r²SCAN+rVV10 run on K2TaI2Br4 (P-1) finished: maximum spin moment within an atomic sphere = 0.60 μ_B
r2SCAN run on Sr2LaNi9 (R-3m) finished: V/N = 15.3 A^3/atom
r2SCAN run on BaPtZn (P63/mmc) finished: minimum platinum–zinc bond distance d_min = 2.56 Å, minimum barium–platinum bond distance d_min = 3.44 Å
r2SCAN run on GdRhIn (P-62m) finished: shear modulus μ = 31.6 GPa, E = 86.2 GPa, negative ratio of transverse to axial strain = 0.36, crystal density = 9.67 g/cc, B = 104 GPa, universal elastic anisotropy index = 0.41
r²SCAN+rVV10 run on ScCu3Te4 (#215) finished: L* (CIELAB colour) = 52, color coordinate a* = -6, CIELAB yellow-blue coordinate b* = -20, chroma C* = 21
r2SCAN run on PtGd (#62) finished: magnetic moment at the Gd site = 7.08 μ_B, magnetic moment at the Pt site = -0.05 μ_B
r2SCAN run on AlSc3O (#63) finished: ρ × λ (worst axis) = 56.8 ×10⁻¹⁶ Ω m²
r2SCAN run on Zn4LaGe3 (#123) finished: per-atom electron population of the occupied La(5d) states = 2.3, occupied La 5d band center relative to the Fermi level = -3.40 eV, per-atom electron population of the occupied La(4f) states = 0.3, occupied La 4f band center relative to the Fermi level = -1.62 eV, per-atom electron population of the occupied Zn(3d) states = 10, occupied Zn 3d band center relative to the Fermi level = -8.16 eV
r2SCAN run on CrNi2Pd6 (Fmmm) finished: saturation magnetization = 0.057 T, P(E_F) = 68 %
r2SCAN run on Ti3B2 (#127) finished: shortest B–B distance = 1.76 Å, minimum titanium–boron bond distance d_min = 2.40 Å
r2SCAN run on AuLaSrSi3 (#69) finished: free-carrier plasma frequency = 2.90 eV, rms Fermi velocity ⟨v_F²⟩^(1/2) = 4.15 ×10⁵ m/s, λ × ρ_0 = 25.6 ×10⁻¹⁶ Ω m², lowest Drude plasma frequency = 2.58 eV, ħω_p (max) = 3.42 eV, ρ_0λ along the best axis = 19.2 ×10⁻¹⁶ Ω m²
r2SCAN run on CoZr10Sb5 (#97), 121Sb Mössbauer spectroscopy finished: average isomer shift relative to InSb = 2.28 mm/s
r²SCAN+rVV10 run on C6H4S4 (#14) finished: hole effective mass m_h* at 8° from [100] = 1.7 m₀, b-axis hole effective mass = 2.1 m₀, hole effective mass at 8° from the c* axis = 5.2 m₀
r2SCAN run on Fe5Ni6Ir (Immm) finished: total magnetic moment per atom = 1.62 μ_B/atom
r²SCAN+rVV10 shifted to the HSE06 gap run on C16H20N10O8Zn (P-1) finished: n_∞ = 1.66, high-frequency dielectric constant ε_∞ = 2.74, index of refraction n for 589 nm light = 1.69, optical birefringence (λ → ∞) = 0.324, birefringence Δn at 589 nm = 0.365, Abbe number (ν_d) = 26
r2SCAN run on NbTiZr2 (#225) finished: saturation magnetization = 0.10 T, P(E_F) = 24 %
r²SCAN + spin-orbit coupling run on C7H6MnN4O2 (#14) finished: MAE density = 0.016 MJ/m³, anisotropy energy E_ani = 0.020 meV per magnetic atom
r²SCAN+rVV10 run on PuAgCl6 (#148) finished: saturation magnetization = 0.17 T
r2SCAN run on Ni4Zn3Ga (Pmma) finished: free-carrier plasma frequency = 5.44 eV, rms Fermi velocity ⟨v_F²⟩^(1/2) = 6.17 ×10⁵ m/s, λ × ρ_0 = 10.8 ×10⁻¹⁶ Ω m², lowest Drude plasma frequency = 4.47 eV, ħω_p (max) = 6.10 eV, ρ_0λ along the best axis = 8.23 ×10⁻¹⁶ Ω m²
r2SCAN run on Rh7Dy4Ge6 (#229) finished: real permittivity ε′ at 633 nm = 6.3, Im(ε) at 633 nm = 29
r2SCAN run on Tutton salt K2Zn(SeO4)2·6H2O finished: hole effective mass m_h* at 9° from [100] = 4.8 m₀, hole effective mass at 9° from the c* axis = 11 m₀, b-axis hole effective mass = 27 m₀
r²SCAN+rVV10 run on RbSO2Br (#59) finished: electron effective mass along the a axis = 0.30 m₀, m_e* along b = 7.8 m₀
r2SCAN run on AgCu2Y3 (#123) finished: Im ε_inter at ħω = 0.5 eV = 57, Im ε_inter at ħω = 0.75 eV = 50, Im ε_inter at ħω = 1 eV = 30, Im ε_inter at ħω = 1.25 eV = 13, Im ε_inter at ħω = 1.5 eV = 7.3, Im ε_inter at ħω = 2 eV = 6.2
r2SCAN run on Zn2Ni6Sc3 (#229) finished: shear modulus μ = 63.2 GPa, E = 162 GPa, negative ratio of transverse to axial strain = 0.28, crystal density = 6.59 g/cc, B = 124 GPa, universal elastic anisotropy index = 0.48
r²SCAN+rVV10 run on Ag2HgGeSe2S2 (Fmm2) finished: energy above the convex hull = 28 meV atom⁻¹, cohesive energy = 3.08 eV atom⁻¹, crystal density = 6.05 g/cc, formation enthalpy with spin-orbit coupling = -0.244 eV atom⁻¹
r²SCAN+rVV10 run on CsNpCuPo3 (Cmcm) finished: DOS at the Fermi level (SOC included) = 0.37 per eV per atom
r²SCAN+rVV10 run on SO2F2 (P41212) finished: principal component of the electric field gradient at the sulfur site = -11.5 ×10²¹ V/m², EFG asymmetry parameter η at the S site = 0.29, absolute value of the nuclear quadrupole coupling constant of sulfur = 19.3 MHz, highest ν_NQR(S) = 9.78 MHz, principal component of the electric field gradient at the oxygen site = 12.0 ×10²¹ V/m², EFG asymmetry parameter η at the O site = 0.18
r2SCAN run on IrScSi (#62) finished: interband ε_2 averaged over 800–2500 nm = 19
r²SCAN+U run on Cr2Sr3O6 (#139) finished: elastic modulus c11 = 240 GPa, elastic modulus c12 = 93.2 GPa, elastic modulus c13 = 64.5 GPa, elastic modulus c33 = 212 GPa, elastic modulus c44 = 52.4 GPa, elastic modulus c66 = 99.1 GPa
r2SCAN run on Mo3WVTi (#11) finished: per-atom electron population of the occupied Ti(3d) states = 2.8, occupied Ti 3d band center relative to the Fermi level = -1.65 eV, per-atom electron population of the occupied V(3d) states = 3.9, occupied V 3d band center relative to the Fermi level = -1.54 eV, per-atom electron population of the occupied W(5d) states = 5.0, occupied W 5d band center relative to the Fermi level = -2.35 eV
r²SCAN+rVV10 run on Sb2O6S (#18) finished: elastic modulus c44 = 9.4 GPa, elastic modulus c55 = 16.1 GPa, elastic modulus c66 = 31.4 GPa
r2SCAN run on Zr3Ni4As4 (Pm) (remark: metallic, and in good metals electrons carry most of the heat) finished: B/G = 2.13, v_l = 5.56 km/s, speed of sound (transverse waves) = 2.99 km/s, mean sound speed = 3.33 km/s, T_D = 393 K, minimum lattice thermal conductivity κ_min = 1.0 W/(m K)